DFT results

Formula & Space group & Case & Theory & Remark & Result \\
\hline
2H-Se$_2$W & P6$_3$/mmc & interstitial H atom complexed with a Nb-for-W substitution, 2H polytype, at the measured lattice, charge 0, atom: Nb with 1 H at 1.98 Å, 6 Se at 2.55 to 2.59 Å and 2 W at 3.27 Å, part of the defect & DFT (r2SCAN) & - & Bader charge of Nb (ground state) 1.48 e \\
Ir(111)-(2×2) with 0.25 ML of O in fcc sites & - & Nb atom (in Cl4Nb; bonded to 4 Cl, and to O and 2 Ir of the surface) of reacted NbCl5 (split into Cl4Nb (on Ir and O) and Cl (on Ir)), coverage 0.98 × 10¹⁴ cm⁻² & r2SCAN on r2SCAN+rVV10 geometries & other products may be lower & Bader charge of Nb (ground state) 2.24 e; Bader charge of Nb (with the core hole, counting its charge) 1.86 e; adsorbate's gain of Bader electrons with the core hole (which overstates the charge transfer) 1.21 \\